| Compound | Symmetry | Case | Functional | Remark | Result |
|---|---|---|---|---|---|
| InGaZnO4 with an amorphous structure | - | O atom (bonded to 1 In, 1 Ga and 1 Zn; 3.55 Å from the defect) at interstitial H (charge -1; as H on metal; nearest metals In at 1.8 Å, In at 1.8 Å, Ga at 2.7 Å, Ga at 3.1 Å and In at 3.2 Å) | LAK on r²SCAN geometries | such values missed their lab check; a learned potential made the glass; usually not the lowest form at this charge | quadrupole coupling C_Q of ¹⁷O 3.25 MHz |
| the aqueous cleavage of the Si-O bond of Si(OH)3-OSiH3 (a cluster model of SiO2) by F⁻ | - | 1 further explicit water, etchant at 1 mol/L, associative path | PBE0-D3(BJ)/SMD//B3LYP-D4 | this method missed its lab check; the change with temperature is unreliable; with so few waters the separated reactants lie too high, so the etchant seems too reactive | log10 of the Eyring rate per bond in s⁻¹ (80 °C, 1 mol/L of etchant) 6.3 |
| bare Ru(0001) surface | - | reaction Ru(EtCp)2 → C14H17Ru* + H* (by C-H scission; Ru(EtCp)2 = bis(ethylcyclopentadienyl)ruthenium) at a full inhibitor layer of benzotriazole (bound by benzotriazole → C6H5N3*; 1.9 per nm²), less one molecule per cell,, supercell area 1.57 nm², p_gas = 10 Pa | transition-state theory on optB88-vdW//r²SCAN+rVV10 | not checked against measurements; with estimated vibrations | Arrhenius activation energy of the reaction from the adsorbed state (250 °C) 0.15 eV; log10 of the rate constant of the reaction from the adsorbed state in s⁻¹ (250 °C) 11.6; log10 of the reverse rate constant in s⁻¹ (250 °C) 7.0; log10 of the reaction probability per collision (250 °C) 0.0 |
| Cr–Os pair (neutral atoms, isolated) | - | lowest state found, φ defined by V(r) = (Z_1Z_2e²/4πε_0r)φ(r) | scalar-relativistic r²SCAN | not checked against measurements | screening function (0.3 Å apart) 0.115; screening function (0.35 Å apart) 0.0894; screening function (0.4 Å apart) 0.0695; screening function (0.45 Å apart) 0.0545; screening function (0.5 Å apart) 0.0435; screening function (0.6 Å apart) 0.0284 |
| clean C54-TiSi2(001) surface | - | reaction HfCp2Cl2 → Hf(C5H5)Cl2* + C5H5* (with further changes of bonds; HfCp2Cl2 = dichlorobis(cyclopentadienyl)hafnium), in-plane cell area 1.57 nm² | RPBE//r²SCAN+rVV10 | r2SCAN+rVV10 missed its lab check on barriers; a higher saddle may lie on the way; other bonds change too; the saddle may be that of another motion; the slab has a lower form | transition-state energy (relative to the separated reactants) -0.16 eV; largest barrier from a minimum on the path itself 0.04 eV |
| gas-phase reaction Ti(nPr)4 → Ti(nPr)3 + nPr | - | - | PBE0-D3(BJ) | - | bond dissociation enthalpy at 298 K 243.1 kJ/mol; reaction entropy at 298 K and 1 bar 189 J/(mol K) |
| wurtzite GaN | P63mc | tungsten substitutional on gallium, M_tot = 1 μ_B at q = +2, M_tot = 2 μ_B at q = +1 | r2SCAN meta-GGA | such energies were too low in their lab check | vertical emission energy if radiative (electron capture at charge +2) 0.37 eV; vertical photoionization energy (electron release from charge +1) 1.53 eV; vertical emission energy if radiative (hole capture at charge +1) 0.84 eV; vertical photoionization energy (hole release from charge +2) 1.99 eV |
| 5-cation-layer free-standing (0001) slab of hexagonal wurtzite ZnO (P63mc) | - | bare, faces named by its polarization as cut | HSE06 on r²SCAN+rVV10 geometries | not checked against measurements; the film left that phase as it relaxed, and what it became depends on the search; the k-mesh can miss a band edge | ionisation energy (polarization's positive face) 6.08 eV; ionisation energy (polarization's negative face) 6.11 eV; electron affinity (polarization's positive face) 3.12 eV; electron affinity (polarization's negative face) 3.14 eV; calculated band gap (counting any surface states) 2.97 eV |
| gaseous VCp | - | name: (cyclopentadienyl)vanadium | r²SCAN-D4//ωB97X-D3(BJ) | not checked against measurements | vertical electron affinity 0.18 eV |
| the gas-phase reaction GaMe2(NHEt) → GaMe2 + NHEt | - | - | PBE0-D3(BJ) | - | Ga-N distance to the leaving ligand in the reactant 1.818 Å; total Wiberg-Mayer bond order to the leaving ligand 1.03; relaxed force constant of the bond that breaks 355 N/m; Bader charge on the leaving ligand in the reactant -0.56 e; electronic dissociation energy to unrelaxed fragments 372 kJ/mol |
| gas-phase oxidative addition Ru(cymene) + SiH2Cl2 → RuH(SiHCl2)(cymene) | - | cymene: p-cymene | PW6B95-D3(BJ)//ωB97X-D3(BJ) (ωB97X-V for some structures) | the same calculation in ωB97M-V missed its lab check on transition metals' reaction enthalpies | reaction enthalpy at 298 K -259.3 kJ/mol |
| Hf(NMe2)4 adsorbed on bare In0.5Ga0.5As(110) | - | molecular adsorbate, areal density 0.51 nm⁻² | r²SCAN+rVV10 | the alloy is an ordered stand-in | net Bader charge on the adsorbate 0.12 e; vacuum level shift on adsorption -0.87 eV |
| the gas-phase ligand exchange Si(CH3)3(N(CH3)2) + Al(CH3)3 → Si(CH3)4 + Al(N(CH3)2)(CH3)2 | - | - | ωB97X-D3(BJ) | - | Si-C distance (new bond in the first product) 1.88 Å; Si-C Mayer bond order (new bond in the first product) 1.12; Hirshfeld charge on the Si in the first product 0.39 e; Al-N distance (new bond in the second product) 1.78 Å; Al-N Mayer bond order (new bond in the second product) 1.14; Hirshfeld charge on the Al in the second product 0.57 e |
| the reaction Al(CH3CH(CH2)CH3)F2* → AlF2* + CH3CH(CH2)CH3* on Al-terminated Al3Ti(110) | - | - | harmonic transition-state theory on RPBE//rev-vdW-DF2 | an earlier saddle may be higher; no saddle was found on the path | log10 of the forward rate constant in s⁻¹ (200 °C) 8.1; log10 of the forward rate constant in s⁻¹ (300 °C) 9.2; log10 of the forward rate constant in s⁻¹ (400 °C) 9.9; log10 of the backward rate constant in s⁻¹ (300 °C, per site at unit coverages) 11.9; log10 of the reaction probability per collision from the gas (300 °C) -0.3 |
| amorphous-phase TiO2 | - | reaction Ti-O + H2 → Ti-H + H-O of one molecule with one Ti-O bond, one representative bond, d(Ti–O) = 1.92 Å, forming ∠Ti–O–Ti = 102° and 160°, attacked Ti bound to 6 O, leaving O to 3 Ti | transition-state theory on r²SCAN+rVV10 | not checked against measurements; a learned potential made the glass; may be several orders of magnitude too high; the search is unsure in glasses with a metal; reducing the cations instead may be far more favourable; the attacked bond doesn't fully break; no tunnelling or back reaction | log10 of the rate constant in s⁻¹ (once the molecule is beside the bond, 25 °C) -18.4; log10 of the rate per bond in s⁻¹ (in equilibrium with the gas at 1 bar, 25 °C) -31.9 |
| PH3 adsorbed on bare α-MoO3(010) | - | coverage 0.77 per nm², intact | rev-vdW-DF2//r²SCAN+rVV10 | not checked against measurements | adsorption energy (negative if bound) -0.61 eV |
| beta-Si3N4 | P63/m | interstitial tantalum, charge +2, spin 3/2, about S6 symmetry, nucleus: Si with 4 N at 1.73 to 1.74 Å, 5.76 Å from the atom with the most spin, mean of 6 alike | PBEsol on HSE06 geometries | - | net spin on the atom (in its Voronoi cell) 0.001 electrons |
| a-Ta2O5 (4.7 OH/nm²) | - | reaction O-H* + Ru(EtCp)2 → O-Ru(EtCp)* + EtCpH (Ru(EtCp)2 = bis(ethylcyclopentadienyl)ruthenium) at a full inhibitor layer of aniline (bound by aniline + OH* → C6H6N* + H2O; 3.9 per nm²), less one molecule per cell,, in-plane cell area 1.27 nm² | ωB97M-V//r²SCAN+rVV10 | not checked against measurements; crowded by its periodic images; from a constrained structure, not a true saddle; one patch of a glass that a learned potential made; the slab has a lower form | activation barrier (from the adsorbed state) 1.25 eV |
| Mg replacing In, plus added H, near the interface of an amorphous Al2O3 layer on amorphous In3GaZn2O8 | - | 2.4 Å into the a-In3GaZn2O8 from interface 1 | HISS | one site in one model; shallow levels aren't counted | stable charge with the Fermi level at the VBM of amorphous In3GaZn2O8 2 e; stable charge with the Fermi level at the CBM of amorphous In3GaZn2O8 0.00 e |
| hydroxyl-covered monoclinic HfO2(-111) with OH densities of 2.3 nm⁻² (terminal) and 2.3 nm⁻² (bridging) | - | surface O atom (bonded to 2 Hf, and to Hf of the adsorbate; 0.7 Å below the adsorbate-free surface's top heavy atom) beside the adsorbed product of the step O-H* + O-Hf(NEt2)3* → (O)2Hf(NEt2)2* + HNEt2 (earlier: Hf(NEt2)4 binds at O-H and loses NEt2 as HNEt2), 0.76 nm⁻² coverage | r²SCAN ΔSCF on r²SCAN+rVV10 geometries | its lab check passed, but had no case like this; the product may have lower forms | core-level O 1s binding energy (from the vacuum level of the adsorbate-free surface, calibrated to one measured line) 534.78 eV; core-level O 1s binding-energy shift (relative to the substrate's own line) -0.43 eV; initial-state part of the O 1s shift (relative to the substrate's own line) -0.53 eV; final-state (screening) part of the O 1s shift (relative to the substrate's own line) 0.10 eV |
| Σ33 (225)[1-10] CSL symmetric tilt grain boundary in Rh (fcc) | - | - | RPBE | the same calculation in r2SCAN missed its lab check; a lower structure may exist | grain boundary energy 0.975 J/m² |
| non-crystalline In–Ga–Zn oxide with [In]:[Ga]:[Zn] = 2:2:1 | - | Ga atom (bonded to 4 O; 3.73 Å from the defect) at interstitial H (charge -1; as H on metal; nearest metals In at 1.8 Å, Ga at 2.7 Å, In at 2.9 Å, Ga at 3.3 Å and Ga at 3.7 Å) | r2SCAN meta-GGA | not checked against measurements; a learned potential made the glass; usually not the lowest form at this charge; includes a lasting rearrangement of the glass; without the cell's charged background, about 0.2 eV higher per unit of positive charge; with the core hole its sign may differ | initial-state Ga 1s binding-energy shift (relative to its element's mean in the defect-free film) -0.12 eV; initial-state Ga 1s binding-energy shift (relative to the same atom without the defect) 0.10 eV |
| amorphous Ta3N5 | - | reaction Ta-N + H2O → Ta-OH + H-N of one molecule with one Ta-N bond, at one 1.93 Å bond picked for a low transition state and for a low product, with the attacked Ta bonded to 6 N, and the leaving N to 2 Ta at an angle of 145° to the bond, in the product | r²SCAN+rVV10 | a learned potential made the glass; other bonds change too; the attacked bond doesn't fully break | Bader charge of the attacked Ta 2.64 e; Bader charge of the leaving N -1.39 e; Bader charge of the molecule's O -1.31 e; Bader charge of the transferred H 0.41 e |
| amorphous In-Ga-Zn oxide (In:Ga:Zn = 1:1:2) | - | O atom (bonded to 2 In and 2 Zn; 3.65 Å from the defect) at an O vacancy (charge 0; the missing O was bonded to 3 In and 1 Zn; nearest metals In at 1.8 Å, Zn at 1.8 Å, In at 2.2 Å, In at 2.9 Å and Zn at 3.7 Å) | HSE06 on r²SCAN geometries | such values missed their lab check; a learned potential made the glass | quadrupole coupling C_Q of ¹⁷O -3.12 MHz |